Simulation summary

compound & case & method & remark & quadrupole coupling C_Q of ⁶⁷Zn [MHz] & field-gradient asymmetry η \\
\hline
amorphous In-Zn oxide (In:Zn = 1:2) & Zn atom (bonded to 5 O; 2.81 Å from the defect) at interstitial H (charge -1; as H on metal; nearest metals In at 1.9 Å, In at 2.0 Å, Zn at 2.8 Å, In at 2.9 Å and Zn at 3.1 Å) & r²SCAN & such values missed their lab check; a learned potential made the glass; usually not the lowest form at this charge & 16.0 & 0.49 \\